Computed values

| compound | space group | case | functional | work function φ [eV] |
|---|---|---|---|---|
| Hf₃ZnO | Cmcm | (130)-oriented surface | r²SCAN+rVV10 | 4.03 |
| antiperovskite Tb₃AlC | - | (310)-oriented surface | DFT-r2SCAN | 3.00 |
| Co2Sn13 | P-1 | (001) surface, no spin | DFT-r2SCAN | 4.12 |
| LaGaSn | P3m1 | (11-20)-oriented surface | r²SCAN+rVV10 | 4.01 |
| ZrB₆ | Pm-3m | (111)-oriented surface | DFT-r2SCAN | 4.63 |
| Hf₉Mo₄B | P6₃/mmc | (10-12)-oriented surface | DFT-r2SCAN | 3.86 |
| Pd₂As | P-62m | (10-11)-oriented surface | DFT-r2SCAN | 4.82 |
| ZrBi | Cmcm | (041)-oriented surface | DFT (LDA) | 4.32 |